{"formula": "Ag3VS4", "sg": "P-43m", "xc": "r2SCAN+SOC", "valence split off energy [eV]": 0.073, "valence spin splitting [meV]": 0.00, "conduction spin splitting [meV]": 0.00}
{"formula": "Ge5Si11", "sg": "Cm", "xc": "r2SCAN+SOC", "valence split off energy [eV]": 0.13, "valence spin splitting [meV]": 0.00, "conduction spin splitting [meV]": 1}